EAM (force field) run on orthorhombic TiTaMo4 (space group #38), +2.4% uniaxial strain along [001], other dimensions held finished: E(ε) − E(0) = 9.735 meV atom⁻¹, uniaxial stress (tension positive) = 7.828 GPa
MACE-MPA-0+D3(BJ) (machine-learned potential) run on Sc3Ga2N5 (space group C2/m), -2.25% biaxial strain in the (001) plane finished: E(ε) − E(0) = 15.09 meV atom⁻¹, average in-plane stress (σxx + σyy)/2 (tensile > 0) = -10.62 GPa
PET-OMat-S (machine-learned potential) run on La3TiAl2O9 (space group P4/mmm), -2% uniaxial strain along [110] finished: E(ε) − E(0) = 4.036 meV atom⁻¹, uniaxial stress (tension positive) = -5.696 GPa
rev-vdW-DF2 run on trigonal W3MoS4Te4 (space group #156), -1% biaxial strain in the (0001) plane finished: E(ε) − E(0) = 3.009 meV atom⁻¹, average in-plane stress (σxx + σyy)/2 (tensile > 0) = -2.216 GPa
PBE+D3(BJ) run on tetragonal Ag2PbSnSe4 (space group #82), +3.38% shear strain between [110] and [001] finished: E(ε) − E(0) = -2.572 meV atom⁻¹, shear stress = -0.357 GPa
PBE+D3(BJ) run on rock-salt AgCl (space group Fm-3m), -1.5% biaxial strain in the (110) plane finished: E(ε) − E(0) = 1.098 meV atom⁻¹, average in-plane stress (σxx + σyy)/2 (tensile > 0) = -0.553 GPa
DFT (PBEsol) run on CaCo2Zn9 (space group P6/mmm), -3.6% biaxial strain in the (0001) plane finished: E(ε) − E(0) = 16.22 meV atom⁻¹, average in-plane stress (σxx + σyy)/2 (tensile > 0) = -4.015 GPa
MACE-MPA-0 (machine-learned potential) run on tetragonal yttrium niobate (space group #119), +2.4% biaxial strain in the (100) plane finished: E(ε) − E(0) = 12.04 meV atom⁻¹, average in-plane stress (σxx + σyy)/2 (tensile > 0) = 4.987 GPa
PET-OMAD-S (machine-learned potential) run on monoclinic Cd3ZnSSe3 (space group #8), +3% biaxial strain in the (001) plane finished: E(ε) − E(0) = 9.604 meV atom⁻¹, average in-plane stress (σxx + σyy)/2 (tensile > 0) = 1.969 GPa
r2SCAN meta-GGA run on HgTe (space group P3221), -0.5% biaxial strain in the (0001) plane finished: E(ε) − E(0) = 0.126 meV atom⁻¹, average in-plane stress (σxx + σyy)/2 (tensile > 0) = -0.121 GPa
Stillinger-Weber (force field) run on rhombohedral Cd5Hg3S7Se (space group #160), +3% uniaxial strain along [0001] finished: E(ε) − E(0) = 6.677 meV atom⁻¹, uniaxial stress (tension positive) = 2.838 GPa
Stillinger-Weber (force field) run on trigonal ordered ZnS0.5Se0.5 (space group #156), +0.5% biaxial strain in the (0001) plane finished: E(ε) − E(0) = 0.432 meV atom⁻¹, average in-plane stress (σxx + σyy)/2 (tensile > 0) = 0.654 GPa